First-principles data

We ran HSE06 on interstitial Fe in alpha-quartz SiO2 (space group P3221) (net spin 3 μB at charge -1 and 2 μB at charge -2, in a metastable form at charge -1) (remark: a real capture probably passes through an excited state; such barriers missed their lab check, and real ones can be far lower) and found that its ΔE_b for electron capture, q = -1 (classical, from potential energy curves along the configuration coordinate) is 0.01 eV and its Marcus-theory energy barrier to electron capture, initial charge -1 is 0.00 eV.
When C at the Σ13 (431)[1̄11] STGB in bcc Mo (one solute atom per 1.01 nm²) is calculated with RPBE (remark: only its sign in r2SCAN was checked against measurements), the Rice-Wang strengthening energy per solute atom (positive = strengthening, negative = embrittling), solute in its most stable site on either fracture surface is 0.12 eV.
We ran HSE06 + Boltzmann transport with a constant mean free path on Rh3Te2 (space group Cmcm) (r2SCAN structure, axes a < c < b) (remark: the same calculation in r2SCAN missed its lab check; the mean Hall coefficient's sign depends on the scattering that is assumed; so anisotropic that a polycrystal's value can lie far from the mean) and found that its apparent Hall density at T = 295 K based on the magnitude of the average R_H is 6.92 ×10²² cm⁻³ and its carrier Hall mobility normalised to a mean free path of 1 nm at 295 K is 0.553 cm² V⁻¹ s⁻¹.
We ran PBEsol ΔSCF on r²SCAN geometries on a defect pair of a substitutional oxygen impurity at the carbon site and a silicon monovacancy in 4H-CSi (4H polytype, charge -2, on the Si site with 4 C at 1.88 to 1.89 Å and the C site with 4 Si at 1.88 to 1.90 Å, atom: Si with 1 O at 1.83 Å and 3 C at 1.85 to 1.87 Å, 1.8 Å from the defect) (remark: such values missed their lab check; the frozen core may make Si's shifts 10 to 20% too large) and found that its Si 2p XPS chemical shift vs. the equivalent site in the defect-free crystal is 0.42 eV and its Si 2p core-level shift with respect to the site-averaged pristine bulk value is 0.40 eV.
We ran r²SCAN on InAs (F-43m) at a substitutional Si doping level of 5.6×10²⁰ cm⁻³ (In-site dopant fraction x = 3.12%) (periodic array of neutral dopants, at the undoped r2SCAN+rVV10 lattice) (remark: the same calculation in HSE06 missed its lab check) and found that its change in the electron optical mass on including SOC (rigid bands of the undoped host filled with as many electrons) is 0.0 %.
When the gas-phase dissociative ionization e⁻ + Mo(CO)2(PF3) → Mo(CO)2⁺ + PF3 + 2 e⁻ is calculated with r²SCAN-D4//ωB97X-D3(BJ) (remark: not checked against measurements), the 0 K thermochemical limit for the reaction is 9.85 eV.
When a substitutional iron impurity at the gallium site in rhombohedral GaInO₄Zn (space group R3m) (ordered model, neutral, 5 unpaired electrons, 1e20 defects/cm³, 300 K, relaxation-time approximation) is calculated with HSE06 (partly with r²SCAN force constants) + T-matrix and Boltzmann transport (remark: the same calculation in r2SCAN missed its lab check; leaves out scattering by the defect's spin or reorientation; the real, disordered material conducts heat much less well), the frequency at which the cumulative κ_L reaches 50% of its total is 1.9 THz and the phonon mean free path ℓ at which the normalised accumulated κ is 50% is 170 nm.
When Rh(111) with one Rh atom 4.3 Å below the surface replaced by Sb is calculated with RPBE on rescaled rev-vdW-DF2 geometries (remark: the same calculation in rev-vdW-DF2 missed its lab check on pure metals), the substitution energy of Sb for Rh (Sb referenced to gas-phase SbH₃ minus 3/2 H₂, Rh to solid Rh) is -1.29 eV.
When an unsupported 12-cation-layer (011) slab cleaved from ferroelectric o-HfO₂ (Pca21) (polar axis c, with 1 × (OH⁻ added on the positive face and H⁺ added on the negative face) per 37 Å² cell) is calculated with r²SCAN+rVV10 (remark: not checked against measurements), the mean nearest-neighbor cation–anion distance in cation layer 1 from the polarization's positive face is 2.075 angstrom, the mean nearest-neighbor cation–anion distance in cation layer 2 from the polarization's positive face is 2.126 angstrom, the mean nearest-neighbor cation–anion distance in cation layer 3 from the polarization's positive face is 2.134 angstrom, the mean nearest-neighbor cation–anion distance in cation layer 4 from the polarization's positive face is 2.131 angstrom, the mean nearest-neighbor cation–anion distance in cation layer 5 from the polarization's positive face is 2.132 angstrom and the mean nearest-neighbor cation–anion distance in cation layer 6 from the polarization's positive face is 2.131 angstrom.
We ran ωB97M-V with measured sublimation enthalpies and rev-vdW-DF2's formation energy of the solid on the reaction 2 NiCp2(g) + 3/2 SiH3Cl(g) → Ni2Si(s) + 4 CpH(g) + 1/2 SiHCl3(g) (remark: this method missed its lab check) and found that its enthalpy change of the reaction at 298 K is -3.42 eV.
When an In atom (neighbours O at 2.08, 2.13, 2.14, 2.16 and 2.62 Å; nearest metal Zn at 3.02 Å; 2.49 Å from the defect) at interstitial H (charge +1; as a hydroxyl; nearest metals Zn at 2.3 Å, Zn at 2.4 Å, Zn at 2.4 Å, In at 2.5 Å and Zn at 2.6 Å) in amorphous In-Ga-Zn oxide (In:Ga:Zn = 1:1:4) is calculated with LAK ΔSCF on r²SCAN geometries (remark: not checked against measurements; a learned potential made the glass; includes a lasting rearrangement of the glass; without the cell's charged background, about 0.2 eV higher per unit of positive charge), the In 3d core-level binding energy shift relative to the In average in the defect-free film is 0.77 eV.
When Cl occupying the oxygen site in amorphous 1:2:1 In-Ga-Zn oxide (at an O site originally bonded to Ga at 1.95 Å, Ga at 1.98 Å, Zn at 2.03 Å, In at 2.16 Å, Fermi level at the conduction band minimum, against ½Cl2 and ½O2) is calculated with HISS (remark: a learned potential made the glass; not checked against measurements; one site in one model), the formation energy of the defect in the +1 charge state is 1.97 eV and the formation energy of the defect in the -1 charge state is 2.55 eV.
When an O atom (of a hydroxyl; neighbours In at 2.20 Å (which has 6 O), In at 2.23 Å (6 O), In at 2.27 Å (5 O); H at 0.999 Å; 1.0 Å from the defect) at interstitial H (charge +1; as a hydroxyl; nearest metals In at 2.6 Å, In at 2.6 Å, In at 2.7 Å, Ga at 2.8 Å and Ga at 2.9 Å) in amorphous indium gallium zinc oxide with an atomic ratio of In:Ga:Zn = 3:1:2 is calculated with r²SCAN with a full core hole (remark: such values missed their lab check; a learned potential made the glass), the E_onset(with defect) − E_onset(without defect) for the same atom's O K-edge absorption is 2.41 eV and the O K-edge absorption centroid shift relative to the same atom without the defect is 1.06 eV.
When the band of the antisymmetric Si-N stretch of NH bonded to two Si (mixed with the rock of NH2 bonded to Si; one mode per cell) at the reacting site after the step N-H* + Hf(NEtMe)4 → N-Hf(NEtMe)3* + HNEtMe on (0001)-oriented β-Si₃N₄ with 6.0 NH₂ and 6.0 NH surface species per nm² (1.5 nm² cell) is calculated with PBEsol (remark: the product may have lower forms), the average length of the stretching bonds is 1.713 angstrom.
When the Si-terminated NbSi₂(101̄2) surface with one Si atom at 4.1 Å depth replaced by In is calculated with RPBE on rescaled rev-vdW-DF2 geometries (remark: the same calculation in rev-vdW-DF2 missed its lab check on pure metals), the substitution energy of In for Si (In referenced to gas-phase InH₃ minus 3/2 H₂, Si to solid Si) is 0.30 eV.
When an unsupported 3.03-nm-thick nanosheet with (110) faces, made of cubic Cu (space group Fm3̄m) (24 atomic layers) is calculated with r²SCAN, the Fermi-level DOS per atom is 0.274 states/(eV atom).